First-principles data

compound & symmetry & case & theory & remark & calculated band gap [eV] & measured \\
\hline
Sc2SSe2 & I41md & at 2 GPa & DFT (r2SCAN) & - & 2.3 & - \\
HfNbO4 & C2/m & on the lattice of HfVO4 & DFT (r2SCAN) & doubtful: a missing or small moment may come from starting with too little spin, or none & 0.0 & - \\
hexagonal NbSe$_6$Te$_2$W$_3$ & P$\bar{6}$m2 & uniaxial strain ∥ [1$\bar{1}$00]: +1.6% & mBEEF & - & 0.0 & - \\
monoclinic tantala & C2/m & uniaxial strain ∥ [100]: +2.4% & hybrid DFT (HSE06) & - & 4.6 & unstrained Ta2O5 (phase not stated): band gap 3.9 eV \\
tetragonal Ni$_2$Sc$_3$Zr & P4/mmm & - & PBEsol+DMFT & - & 0.0 & - \\
monoclinic C$_5$H$_5$BO$_4$ & P2$_1$/c & (001) in-plane biaxial strain of +1.2% & GW (G0W0@r²SCAN) & - & 5.4 & - \\
Ag2SnBiTe4 & P2/m & - & r²SCAN-L & - & 0.0 & - \\
orthorhombic AuCuZn$_2$ & Pmmn & - & hybrid DFT (HSE06) & - & 0.0 & - \\
monoclinic ordered KTa$_{0.5}$Nb$_{0.5}$O$_3$ & Cm & - & hybrid DFT (HSE06) & - & 3.5 & KTa0.5Nb0.5O3 (alloy): band gap 3.6 eV \\
Ba3SrGe2O8 & Amm2 & - & hybrid DFT (HSE06) & - & 4.3 & - \\
monoclinic Mo$_3$S$_3$SeTe$_2$ & Cm & - & TM & - & 0.7 & - \\
orthorhombic zirconium triselenide & Cmcm & (010) in-plane biaxial strain of -3% & HSE06+D3(BJ) & doubtful & 0.5 & unstrained ZrSe3 (ZrSe3 type, P21/m): optical gap 1.25 eV \\
monoclinic Ga$_3$In$_3$P$_2$Sb$_4$ & Cm & (001) in-plane biaxial strain of -3% & PBE0 & - & 0.8 & - \\
monoclinic C$_4$H$_4$N$_8$ & P2$_1$/c & 4 GPa & HISS & - & 3.5 & - \\
hexagonal GaSiTa$_2$ & P6$_3$/mmc & - & vdW-DF-C09 & - & 0.0 & - \\
trigonal Fe$_3$Ni$_2$Pt & P3m1 & keeping the Ru$_3$PtNi$_2$ lattice & DFT-PBEsol & - & 0.0 & - \\
rhombohedral CoIrV$_2$ & R$\bar{3}$m & - & HSE12s & not the ground state & 0.0 & - \\
D019 Fe$_3$Ge & - & - & PBEsol+SOC & - & 0.0 & - \\
orthorhombic S$_3$Sc$_4$ & Cmmm & (001)-plane biaxial strain: -4.5%, cell clamped out of plane & DFT (r2SCAN) & - & 0.0 & - \\
Cd6S5Te & R3 & - & GW (G0W0@r²SCAN) & - & 1.9 & - \\
rhombohedral GeIn$_2$O$_6$Zn & R3 & - & GW (G0W0@r²SCAN) & - & 3.3 & - \\
orthorhombic S$_4$SnW & Pmmn & - & DFT (LDA) & doubtful: it relaxed to a cell whose proportions differ from the given one's by over 8% & 0.0 & - \\
hexagonal CaSiZn & P$\bar{6}$m2 & - & HISS & - & 0.0 & - \\
cubic neon & Fm$\bar{3}$m & 4 GPa & GW (G0W0@HSE06) & - & 20.8 & Ne (solid, Fm-3m) at ambient pressure: band gap 21.6 eV \\
cubic copper(I) selenide & Pn$\bar{3}$m & - & DFT (r2SCAN) & - & 1.9 & Cu2Se (phase not stated): band gap 1.2 eV \\
Mg3Zn3Se5Te & P3m1 & on the lattice of Cd3Zn3Se5Te & hybrid DFT (HSE06) & - & 1.7 & - \\
hexagonal CrNb$_3$ & P6$_3$/mmc & - & hybrid DFT (HSE06) & - & 0.0 & - \\
triclinic C$_2$H$_8$Cl$_2$N$_4$S$_2$Zn & P$\bar{1}$ & - & TM & - & 4.0 & - \\
Cr3Au5 & Cmmm & - & hybrid DFT (HSE06) & not the ground state & 0.0 & - \\
tetragonal MnOsTa$_2$ & P4/mmm & - & DFT (LDA) & - & 0.0 & - \\
trigonal InSSbSe$_2$ & P3m1 & uniaxial strain ∥ [11$\bar{2}$0]: -1% & M05-2X & - & 2.8 & - \\
MgPbMn2Te4 & R3m & - & HSE12s & not the ground state & 1.4 & - \\